Computed values

G0W0@r2SCAN (with r2SCAN's spin-orbit coupling added) gives Bi2TeO6 (Cmce, no. 64) a calculated minimum direct band gap (G0W0+SOC) of 3.26 eV and a calculated Eg,dir − Eg (G0W0+SOC) of 0.02 eV.
G0W0@r2SCAN (with r2SCAN's spin-orbit coupling added) gives cubic Cs3Sb (Fm-3m) a calculated minimum direct band gap (G0W0+SOC) of 2.05 eV and a calculated Eg,dir − Eg (G0W0+SOC) of 0.28 eV.
G0W0@r2SCAN predicts that BeAl2SiN4 (Pc) has a calculated minimum direct band gap (G0W0+SOC) of 7.29 eV and a calculated Eg,dir − Eg (G0W0+SOC) of 0.00 eV.
G0W0@r2SCAN predicts that alpha-lithium aluminate has a calculated minimum direct band gap (G0W0+SOC) of 10.21 eV and a calculated Eg,dir − Eg (G0W0+SOC) of 0.11 eV.
G0W0@r2SCAN (with r2SCAN's spin-orbit coupling added) gives ordered KTe0.5Se1.5 (P21/c, no. 14) a calculated minimum direct band gap (G0W0+SOC) of 3.05 eV and a calculated Eg,dir − Eg (G0W0+SOC) of 0.09 eV.
G0W0@r2SCAN (with r2SCAN's spin-orbit coupling added) predicts that SiNBr (P21/c, no. 14) has a calculated minimum direct band gap (G0W0+SOC) of 6.73 eV and a calculated Eg,dir − Eg (G0W0+SOC) of 0.00 eV.
G0W0@r2SCAN (with r2SCAN's spin-orbit coupling added) predicts that W7Se10S12 (P1) has a calculated minimum direct band gap (G0W0+SOC) of 2.27 eV and a calculated Eg,dir − Eg (G0W0+SOC) of 0.24 eV.
G0W0@r2SCAN (with r2SCAN's spin-orbit coupling added) predicts that In2Se2S (Cc, no. 9) has a calculated minimum direct band gap (G0W0+SOC) of 2.15 eV and a calculated Eg,dir − Eg (G0W0+SOC) of 0.00 eV.
G0W0@r2SCAN gives B-V2O5 (C2/c) a calculated minimum direct band gap (G0W0+SOC) of 2.62 eV and a calculated Eg,dir − Eg (G0W0+SOC) of 0.16 eV.
G0W0@r2SCAN (with r2SCAN's spin-orbit coupling added) predicts that BeBrCl (Cmc21, no. 36) has a calculated minimum direct band gap (G0W0+SOC) of 8.47 eV and a calculated Eg,dir − Eg (G0W0+SOC) of 0.00 eV.
G0W0@r2SCAN (with r2SCAN's spin-orbit coupling added) gives Al2Ge2TeSe (R3m, no. 160) a calculated minimum direct band gap (G0W0+SOC) of 1.76 eV and a calculated Eg,dir − Eg (G0W0+SOC) of 0.05 eV.
G0W0@r2SCAN (with r2SCAN's spin-orbit coupling added) gives PX-phase lead titanate a calculated minimum direct band gap (G0W0+SOC) of 4.06 eV and a calculated Eg,dir − Eg (G0W0+SOC) of 0.00 eV.
G0W0@r2SCAN (with r2SCAN's spin-orbit coupling added) gives Bi4O7 (Cmcm, no. 63) a calculated minimum direct band gap (G0W0+SOC) of 1.81 eV and a calculated Eg,dir − Eg (G0W0+SOC) of 0.19 eV.
G0W0@r2SCAN (with r2SCAN's spin-orbit coupling added) predicts that AsSe2 (P-1, no. 2) has a calculated minimum direct band gap (G0W0+SOC) of 1.77 eV and a calculated Eg,dir − Eg (G0W0+SOC) of 0.04 eV.
G0W0@r2SCAN (with r2SCAN's spin-orbit coupling added) predicts that β-InSe (P63/mmc) has a calculated minimum direct band gap (G0W0+SOC) of 1.45 eV and a calculated Eg,dir − Eg (G0W0+SOC) of 0.00 eV.
G0W0@r2SCAN (with r2SCAN's spin-orbit coupling added) gives ordered ZnSb0.5As0.5 (P212121, no. 19) a calculated minimum direct band gap (G0W0+SOC) of 0.78 eV and a calculated Eg,dir − Eg (G0W0+SOC) of 0.34 eV.
G0W0@r2SCAN (with r2SCAN's spin-orbit coupling added) gives CdCaK2Sb2 (Pmc21, no. 26) a calculated minimum direct band gap (G0W0+SOC) of 1.10 eV and a calculated Eg,dir − Eg (G0W0+SOC) of 0.00 eV.
G0W0@r2SCAN (with r2SCAN's spin-orbit coupling added) gives Bi2Se3 (bismuth selenide) (C2/m, no. 12) a calculated minimum direct band gap (G0W0+SOC) of 1.06 eV and a calculated Eg,dir − Eg (G0W0+SOC) of 0.07 eV.
G0W0@r2SCAN (with r2SCAN's spin-orbit coupling added) predicts that AlGaTeS (P63mc, no. 186) has a calculated minimum direct band gap (G0W0+SOC) of 1.72 eV and a calculated Eg,dir − Eg (G0W0+SOC) of 0.32 eV.